We ran r2SCAN on Al3Rh2Mn in P4/mmm (remark: metallic, and in good metals electrons carry most of the heat) and found that its bulk over shear modulus is 1.56, its longitudinal sound speed is 6.38 km/s, its transverse sound speed is 3.75 km/s, its mean sound speed is 4.16 km/s, its Debye temperature is 522 K and its minimum lattice thermal conductivity is 1.4 W/(m K).
When BaRhIn5 in P4/mmm is calculated with r2SCAN (remark: metallic, and in good metals electrons carry most of the heat), the bulk over shear modulus is 1.59, the longitudinal sound speed is 3.65 km/s, the transverse sound speed is 2.13 km/s, the mean sound speed is 2.37 km/s, the Debye temperature is 238 K and the minimum lattice thermal conductivity is 0.50 W/(m K).
When ordered BaPd3Sb0.5As0.5 in R-3m is calculated with r2SCAN (remark: metallic, and in good metals electrons carry most of the heat), the bulk over shear modulus is 3.80, the longitudinal sound speed is 3.79 km/s, the transverse sound speed is 1.67 km/s, the mean sound speed is 1.89 km/s, the Debye temperature is 198 K and the minimum lattice thermal conductivity is 0.49 W/(m K).
We ran r2SCAN on CuYLa2S5 in Pnma and found that its bulk over shear modulus is 2.11, its longitudinal sound speed is 5.21 km/s, its transverse sound speed is 2.81 km/s, its mean sound speed is 3.13 km/s, its Debye temperature is 332 K and its minimum lattice thermal conductivity is 0.76 W/(m K).
When Zr2S3 in P2_1/m is calculated with r2SCAN (remark: metallic, and in good metals electrons carry most of the heat), the bulk over shear modulus is 1.75, the longitudinal sound speed is 5.09 km/s, the transverse sound speed is 2.90 km/s, the mean sound speed is 3.22 km/s, the Debye temperature is 346 K and the minimum lattice thermal conductivity is 0.79 W/(m K).
When Ga2PdMgBa in Imm2 is calculated with r2SCAN (remark: metallic, and in good metals electrons carry most of the heat), the bulk over shear modulus is 2.46, the longitudinal sound speed is 3.84 km/s, the transverse sound speed is 1.97 km/s, the mean sound speed is 2.21 km/s, the Debye temperature is 231 K and the minimum lattice thermal conductivity is 0.54 W/(m K).
We ran r2SCAN on Re3Nd2Si5 in P4/mnc (remark: metallic, and in good metals electrons carry most of the heat) and found that its bulk over shear modulus is 1.80, its longitudinal sound speed is 5.48 km/s, its transverse sound speed is 3.10 km/s, its mean sound speed is 3.44 km/s, its Debye temperature is 397 K and its minimum lattice thermal conductivity is 0.97 W/(m K).
We ran r2SCAN on IrNiLaCa in Amm2 (remark: metallic, and in good metals electrons carry most of the heat) and found that its bulk over shear modulus is 2.13, its longitudinal sound speed is 3.38 km/s, its transverse sound speed is 1.82 km/s, its mean sound speed is 2.03 km/s, its Debye temperature is 212 K and its minimum lattice thermal conductivity is 0.48 W/(m K).